First-principles data

PtSi on Si(001), with segregated As; r²SCAN with HSE06 band edges (remark: this method failed its lab check); barrier height Φ_Bn 0.58 eV; barrier height Φ_Bp 0.54 eV